Computed values

Task: estimate the GGA-PBEsol result for Ga2AlPAs2 (space group Imm2).
Answer: atomic volume 21.9 Å3/atom

Q: What does DFT-LDA give for NiPtCoRu3 (space group P4mm)?
A: The net spin moment is 0.16 μ_B/atom.

Task: estimate the GGA-PBEsol result for lanthanum pyrosilicate (space group C2/m) (remark: without LO-TO splitting).
Answer: highest phonon wavenumber at q = 0 (without LO–TO splitting) 1001 1/cm

Task: estimate the SevenNet-l3i5 (machine-learned potential) result for PdPt2Ta (space group Pmmn) (remark: without LO-TO splitting).
Answer: highest phonon wavenumber at q = 0 (without LO–TO splitting) 184 1/cm

Q: What does HSE06 hybrid DFT give for CuAu-ordered copper gallium ditelluride?
A: The threshold energy for strong absorption (10 per micrometer) is 1.924 eV, the reflectivity R(λ = 589 nm) is 30.80 %, the RI at 589 nm is 3.356, the optical extinction coefficient at a wavelength of 589 nm is 0.652, the RI at 193 nm is 1.660 and the optical extinction coefficient at a wavelength of 193 nm is 2.427.
Experiment gives CuGaTe2 (chalcopyrite, I-42d) a refractive index of 3.3.

Q: What does MGGAC give for C4H24Cl2N8NiO8S4 (space group P-1)?
A: The maximum local spin moment is 1.668 Bohr magnetons.

Q: What does sX-LDA give for MgFe2MnN (space group P4/mmm) (+2% biaxial strain in the (001) plane)?
A: The calculated band-gap energy is 0.00 eV.

Q: What does PBEsol+SOC give for CoRu3MoTi3 (space group P4mm) (+3% biaxial strain in the (100) plane)?
A: The D(E) averaged from about 0.2 eV below to about 0.2 eV above E_F is 0.628 states/eV per atom, the maximum local spin moment is 1.218 Bohr magnetons and the maximum absolute site-resolved orbital moment m_orb is 0.055 Bohr magnetons.

Q: What does r2SCAN+SOC give for TiCu2N2 (space group P-3m1)?
A: The atomic volume is 10.1 Å3/atom.

Q: What does GW (G₀W₀@r2SCAN) give for Ag2CuRbSe2 (space group C2/m)?
A: The calculated E_g (direct) is 2.730 eV.

Task: estimate the PBEsol+D3(BJ) result for Cu3AsS2Se2 (space group Fmm2).
Answer: D(E) averaged from about 0.2 eV below to about 0.2 eV above E_F 0.227 states/eV per atom

Task: estimate the HSE06 hybrid DFT result for SrZnO2 (space group R-3m) (+2% biaxial strain in the (10-10) plane).
Answer: conduction-band effective mass 0.51 mₑ

Task: estimate the GGA-PBEsol result for ordered Hf0.5Zr0.5CoNiZn (space group P-4m2).
Answer: E_form -0.35 eV per atom

Task: estimate the MS0 result for Al4Co2Sc3 (space group P-6) (spins ferromagnetic).
Answer: D(E) averaged from about 0.2 eV below to about 0.2 eV above E_F 0.534 states/eV per atom, spin polarization near the Fermi level -9.36 % and maximum local spin moment 0.745 Bohr magnetons

Q: What does vdW-DF3-opt1 give for ordered Hf1.5Ti0.5BiAs (space group P-6m2)?
A: The calculated band-gap energy is 0.00 eV.

Q: What does GGA-PBEsol give for Ga2Si2O7 (space group C2/m) (-3.6% uniaxial strain along [001], other dimensions held)?
A: The conduction-band effective mass is 0.39 mₑ.

Q: What does HSE06 hybrid DFT give for AlGa4BAs6 (space group P3m1) (+2% biaxial strain in the (11-20) plane, other dimensions held)?
A: The calculated band-gap energy is 0.58 eV.

Task: estimate the HSE06 hybrid DFT result for Pt2AgAuGa4 (space group Pm) (+1% biaxial strain in the (010) plane).
Answer: D(E) averaged from about 0.2 eV below to about 0.2 eV above E_F 0.206 states/eV per atom, total energy per atom referenced to zero strain 1.231 meV per atom and mean biaxial stress (tension positive) 1.186 GPa

Task: estimate the HSE06 hybrid DFT result for Mg5ZnSe3Te3 (space group P3m1) (+1.5% biaxial strain in the (11-20) plane).
Answer: cell length a 4.389 Å, c-axis length 21.59 Å, theoretical density 3.772 g/cm³, mean nearest-neighbour distance 2.617 Å, min. Zn–1NN distance 2.491 Å and longest Zn bond length in the first coordination shell 2.694 Å

Q: What does r2SCAN meta-GGA give for CsKCu2C4 (space group P4/mmm) (on the lattice of KRbCu2C4)?
A: The mean nearest-neighbour distance is 1.874 Å and the avg. NN distance at the Cs site (8 neighbors) is 3.169 Å.

Q: What does PET-OMAD-S (machine-learned potential) give for B5P2As2Sb (space group R3m)?
A: The elastic stiffness c44 is 89.99 GPa, the ν (Hill average) is 0.200, the empirically predicted hardness H_V is 15.32 GPa, the polycrystalline longitudinal sound velocity is 7.559 km s⁻¹, the aggregate shear-wave velocity V_S is 4.627 km s⁻¹ and the elastic Debye temperature θ_D is 637.5 K.

Task: estimate the r2SCAN meta-GGA result for C2H7N3S2 (space group P-1).
Answer: relative permittivity ε_r (electronic contribution, averaged over directions) 3.848 and n_avg (long-wavelength limit, mean over directions) 1.962

Task: estimate the HSE06 hybrid DFT result for ordered Ba0.5Sr0.5TaO3 (space group P4/mmm).
Answer: calculated band-gap energy 0.00 eV

Task: estimate the PBEsol+D3(BJ) result for C4H10N12O8 (space group C2/c) (at 3 GPa).
Answer: calculated E_g (direct) 3.223 eV